- Mo-Ru-Ni compound MoRu₂Ni₂ (No. 107): PET-OMat-S (machine-learned potential) formation energy 0.14 eV per atom